{"compound": "Ca₂SrO₃", "space_group": "P3̄m1, No. 164", "system": "temperature: 300, grain: 20, mass of: Sr, mass: 40.1", "method": "Boltzmann equation in r2SCAN, with Sr's mass set to 40.1", "average lattice thermal conductivity at 300 K for a grain size of 20 nm (BTE, r2SCAN, atomic mass of one element modified) [W/(m·K)]": 6.93}
{"compound": "Al₂ZnGeN₄", "space_group": "I4̄2m, No. 121", "method": "a fit to the RPA's screening (on r2SCAN's bands)", "reciprocal screening length [Å⁻¹]": 1.42}
{"compound": "HgNaF₃", "space_group": "Pnma, No. 62", "method": "rev-vdW-DF2", "enthalpy of formation [eV/atom]": -1.99}
{"compound": "Zr₂PbO₂", "space_group": "I4/mmm, No. 139", "method": "HSE06", "atomic volume [Å³ per atom]": 16.1}
{"compound": "Ga₃LaSrO₇", "space_group": "Cmm2, No. 35", "method": "HSE06", "calculated electronic band gap [eV]": 5.04}
{"compound": "Sn₂Ca₃O₇", "space_group": "Cmc2₁, No. 36", "method": "r²SCAN", "calculated Kane energy parameter of the lowest vertical band-to-band transition [eV]": 0.12}
{"compound": "IrSc₂O₆", "space_group": "P321, No. 150", "method": "r²SCAN", "ρ_calc [g/cc]": 5.97, "ΔE vs. competing phases [meV per atom]": 25, "cohesive energy E_c [eV/atom]": 6.02}
{"compound": "MgZn2Se3", "space_group": "Cmc21", "method": "DD-RSH-CAM with spin-orbit coupling", "calculated electronic band gap [eV]": 3.47}
{"compound": "Sn₂BeMgP₄", "space_group": "I4̄, No. 82", "system": "temperature: 600, bands: hse06, doping: 19", "method": "Boltzmann transport with scattering in proportion to the density of states (r2SCAN's bands fitted to HSE06's, with spin-orbit coupling)", "n-type Seebeck coefficient S (10¹⁹ cm⁻³, 600 K, DOS-proportional scattering) [μV K⁻¹]": -274, "thermoelectric power for 10¹⁹ holes/cm³ at 600 K in the DOS scattering model [μV K⁻¹]": 320}
{"compound": "CdP₂", "space_group": "Pna2₁, No. 33", "method": "AMSET (on HSE06's bands)", "electron mobility in the photodiode [cm2/V·s]": 84.9, "hole mobility in the photodiode [cm2/V·s]": 95.3}
{"compound": "Ni₂RaF₆", "space_group": "P3̄1m, No. 162", "method": "r2SCAN+U", "rigidity modulus [GPa]": 22, "modulus of elasticity in tension [GPa]": 60}
{"compound": "InMg₂Ge₂", "space_group": "P4/mbm, No. 127", "method": "r²SCAN", "ρ_calc [g/cc]": 4.91, "ΔE vs. competing phases [meV per atom]": 184, "cohesive energy E_c [eV/atom]": 2.74, "total density of states (TDOS) at E_F [per eV per atom]": 0.31}